First-principles data

amorphous InGaZnO4, Zn atom (with a share of the trapped electrons; neighbours O at 2.02, 2.04 and 2.08 Å; nearest metal In at 2.63 Å; 2.39 Å from the defect) at interstitial H (charge -1; as a hydroxyl; nearest metals Ga at 2.2 Å, Zn at 2.4 Å, Ga at 2.4 Å, In at 2.9 Å and Ga at 3.0 Å)
functional: LAK ΔSCF on r²SCAN geometries
remark: not checked against measurements; a learned potential made the glass; metals trap two of the electrons, and in HSE06 such forms are almost never as stable as charge +1; includes a lasting rearrangement of the glass; without the cell's charged background, about 0.2 eV higher per unit of positive charge
ΔEB(Zn 2p) with respect to the pristine-film Zn average: 0.25 eV